Simulation summary

1. hafnium titanate (HfTiO₄) [C2/c]: r2SCAN density 7.66 g/cm³, E_compound − E_competing phases 6 meV per atom, cohesive energy Ec 7.29 eV per atom; vs experiment: HfTiO4 (Pbcn): density 7.21 g/cm³
2. Sc4Mo3 [R-3]: revTPSS density 5.87 g/cm³, electronic density of states at the Fermi level N(EF) 1.24 per eV per atom
3. In₇Te [Fm3̄m]: r2SCAN density 6.91 g/cm³, E_compound − E_competing phases 98 meV per atom, cohesive energy Ec 2.40 eV per atom, electronic density of states at the Fermi level N(EF) 0.38 per eV per atom
4. wurtzite-derived Mg2SbN3 [Cmc21]: r2SCAN density 4.36 g/cm³, E_compound − E_competing phases -8 meV per atom, cohesive energy Ec 3.91 eV per atom
5. GaAl2Sb3 [Cc]: r²SCAN+rVV10 density 4.67 g/cm³, E_compound − E_competing phases 3 meV per atom, cohesive energy Ec 3.36 eV per atom
6. Cu2Si [P63/mmc]: r2SCAN density 7.00 g/cm³, E_compound − E_competing phases 190 meV per atom, cohesive energy Ec 4.03 eV per atom, electronic density of states at the Fermi level N(EF) 0.27 per eV per atom
7. InCo₂Sc [Fm3̄m]: r2SCAN density 7.48 g/cm³, E_compound − E_competing phases 60 meV per atom, cohesive energy Ec 4.19 eV per atom, electronic density of states at the Fermi level N(EF) 0.55 per eV per atom
8. ZrAlSi [Cmcm]: r2SCAN density 4.62 g/cm³, E_compound − E_competing phases 105 meV per atom, electronic density of states at the Fermi level N(EF) 0.42 per eV per atom
9. CoCsO₂ [I4̄2d]: r²SCAN+U density 5.20 g/cm³, E_compound − E_competing phases 26 meV per atom
10. Y₄C₃ [I4̄3d]: r2SCAN density 5.32 g/cm³, E_compound − E_competing phases 53 meV per atom, cohesive energy Ec 6.01 eV per atom
11. LaCsSiO₄ [P2₁/c]: r2SCAN density 5.39 g/cm³, cohesive energy Ec 6.02 eV per atom
12. BeAg₂SiO₄ [I4̄]: r2SCAN density 5.92 g/cm³, E_compound − E_competing phases 10 meV per atom, cohesive energy Ec 5.11 eV per atom
13. Ag₂LiSbSeS₃ [Pc]: r2SCAN density 4.46 g/cm³, E_compound − E_competing phases 19 meV per atom, cohesive energy Ec 3.10 eV per atom
14. Mo₆HfS₈ [P1]: r2SCAN density 6.08 g/cm³, E_compound − E_competing phases -9 meV per atom, cohesive energy Ec 5.21 eV per atom
15. CuInSeS [I212121]: r2SCAN density 5.26 g/cm³, E_compound − E_competing phases 5 meV per atom, cohesive energy Ec 3.54 eV per atom
16. Ti2Ta2PtC3 [P63/mmc]: r2SCAN density 11.71 g/cm³, E_compound − E_competing phases 66 meV per atom, cohesive energy Ec 7.57 eV per atom, electronic density of states at the Fermi level N(EF) 0.32 per eV per atom